{"compound": "Bi₄ScSbTe₉", "space_group": "#8", "system": "2D form, 2 layers", "method": "SevenNet-l3i5+D3(BJ) (machine-learned potential)", "cleaving energy [J/m2]": 0.44}
{"compound": "ordered NiSe₀.₅S₁.₅", "space_group": "#164", "system": "2D form, 1 layer", "method": "r2SCAN+D3(BJ)", "cleaving energy [J/m2]": 0.49}
{"compound": "YbOBr", "space_group": "#129", "system": "2D form, 1 layer", "method": "r2SCAN+D3(BJ)", "cleaving energy [J/m2]": 0.31}
{"compound": "La₂GeI₂", "space_group": "#166", "system": "2D form, 1 layer", "method": "rVV10", "cleaving energy [J/m2]": 0.28}
{"compound": "Sn₂TeS₆", "space_group": "#162", "system": "2D form, 4 layers", "method": "HSE06+D3", "cleaving energy [J/m2]": 0.22}
{"compound": "In2Ga2SSe3", "space_group": "Pm", "system": "sheet, 1 layer", "method": "r2SCAN+D3(BJ)", "cleaving energy [J/m2]": 0.25}
{"compound": "PbLa₂I₂", "space_group": "#164", "system": "2D form, 1 layer", "method": "rVV10", "cleaving energy [J/m2]": 0.26}
{"compound": "MoCu₂Cl₆", "space_group": "#146", "system": "2D form, 1 layer", "method": "r2SCAN+D3(BJ)", "cleaving energy [J/m2]": 0.31}